Task: estimate the DFT-r2SCAN result for Li2Pd5Sn (I4/mmm).
Answer: density of electronic states at εF 0.32 per eV per atom

Task: estimate the DFT-r2SCAN result for Ni2Pd4Zn (C2/m).
Answer: density of electronic states at εF 0.83 per eV per atom

Q: What does r2SCAN+U give for Cr2O8RbSn (C2/m)?
A: The density of electronic states at εF is 0.24 per eV per atom.

Task: estimate the r2SCAN+rVV10 result for Co3RhSe8 (C2/m).
Answer: density of electronic states at εF 0.62 per eV per atom

Task: estimate the DFT-r2SCAN result for Sc3Hf2Sb3 (P63/mcm).
Answer: density of electronic states at εF 0.49 per eV per atom

Q: What does DFT-r2SCAN give for Ge2La2OSc2 (I4/mmm)?
A: The density of electronic states at εF is 0.40 per eV per atom.

Task: estimate the DFT-r2SCAN result for Al2Ga8Mg (P-1).
Answer: density of electronic states at εF 0.35 per eV per atom

Task: estimate the DFT-r2SCAN result for La2Pd5 (Cccm).
Answer: density of electronic states at εF 0.31 per eV per atom

Q: What does DFT-r2SCAN give for P6Sc5Zr (C2/m)?
A: The density of electronic states at εF is 0.17 per eV per atom.

Q: What does DFT-r2SCAN give for TiTaCo (Fmmm)?
A: The density of electronic states at εF is 0.88 per eV per atom.

Task: estimate the DFT-r2SCAN result for GaLaPt (Pnma).
Answer: density of electronic states at εF 0.50 per eV per atom

Task: estimate the DFT-r2SCAN result for CrRuSiV (F-43m).
Answer: density of electronic states at εF 0.43 per eV per atom